Computed values

PdIr4Hf5 (#123)
functional: PET-MAD-S 1.6 (machine-learned potential)
isotropic shear modulus μ (Hill approximation): 46.11 GPa
isotropic Young's modulus in the Voigt–Reuss–Hill (VRH) scheme: 127.5 GPa
C11: 220.7 GPa
C12: 152.7 GPa
C13: 154.6 GPa
C33: 276.4 GPa

NiAs-type MgS (#194)
functional: HSE
computed band gap: 4.5 eV

ScSiTe3 (#148)
functional: rev-vdW-DF2
hole conductivity effective mass (directional harmonic mean): 0.293 m_0

ZnRu3Si2 (#123)
functional: MS-PBEl
density of states within about 0.2 eV of the Fermi energy: 0.610 states/eV per atom

Sn2AuSr (#63)
functional: vdW-DF-cx
density of states within about 0.2 eV of the Fermi energy: 0.354 states/eV per atom

Cd4Sn2Se3Te3 (#8)
functional: optB88-vdW
hole conductivity effective mass (directional harmonic mean): 0.537 m_0

CdLiAgSiS4 (#82)
functional: AM05
remark: doubtful: it includes the strain energy of another functional's geometry
E_f: -0.7 eV per atom

chalcopyrite AlAgTe2, +1.5% equibiaxial strain in (100)
functional: r²SCAN
hole conductivity effective mass (directional harmonic mean): 0.329 m_0
energy difference ΔE with respect to the unstrained lattice: 2.237 meV per atom
mean in-plane stress σ_∥ (positive = tensile): 0.772 GPa